Calculated properties

crystal & symmetry & system & functional & remark & result \\
\hline
TaNbO₅ & C2 & hydrogen dopant on an oxygen site (site 1 of 6), 1 in 20 & r2SCAN+D3(BJ) & doubtful: the result may have an error that comes from the set-up or the analysis & largest local magnetic moment (spin contribution) 0.355 μ_B \\
ScPd₄As₂ (001) surface & P4₂/mnm & 6.0 Å film & r2SCAN & - & E_vac − E_F 4.38 eV \\
CdInPSe & - & (11-20) film, about 8 Å thick (on the ordered crystal's own axes), with Sb for the outermost P & WC & - & ionization potential (IP) 5.04 eV \\
Mg₂Cd₃S₃Te₂ (112̄0) surface & R3m & 8.5 Å film & SCAN+rVV10 & - & EA 3.82 eV \\